DFT results

Q: What does r2SCAN give for monoclinic Li3InCl6 (C2/m)?
A: The net spin moment is 0.00 Bohr magnetons per atom.

Q: What does r2SCAN+rVV10 give for MgNi₂Bi₄ (Fmmm, #69)?
A: The net spin moment is 0.00 Bohr magnetons per atom.

Task: estimate the PBE result for HfTiTa₂O₆ (P-1, #2).
Answer: net spin moment 0.00 Bohr magnetons per atom

Q: What does PBE give for HfTa2Os4IrB2 (P4/mbm)?
A: The net spin moment is 0.00 Bohr magnetons per atom.

Q: What does r2SCAN give for LuCo₂Al (Fm-3m, #225)?
A: The net spin moment is 0.00 Bohr magnetons per atom.

Task: estimate the r2SCAN+D4 result for Li4BiSe2I3 (P-3m1).
Answer: net spin moment 0.00 Bohr magnetons per atom

Task: estimate the r2SCAN result for MnRhPtZn (F-43m).
Answer: net spin moment 0.00 Bohr magnetons per atom

Task: estimate the r2SCAN+rVV10 result for InAlTe₃ (Cc, #9).
Answer: net spin moment 0.00 Bohr magnetons per atom